Within r²SCAN, the point defect P_O in monoclinic hafnia (4e Wyckoff site with mixed coordination by hafnium (3) and oxygen (1), ⟨d⟩ = 2.19 Å over all neighbours) is found to have a minimum P–O interatomic distance in charge state +7 of 1.52 angstrom and a displacement of P from the lattice site in charge state +7 of 2.51 angstrom.